{"compound": "Ga1 In1 O4 Zn1", "space_group": "P2/m", "system": "Al-O pair (Al_Zn–O_i), Ga and Zn ordered in rows, charge -1, C1 symmetry, local vibrational mode: the 2nd highest of 5 found about its light atoms", "method": "RPBE at r²SCAN's lattice", "remark": "its lab check passed, but had no case like this; further local modes may be missing", "harmonic wavenumber (84-site cell, one k-point) [cm-1]": 892}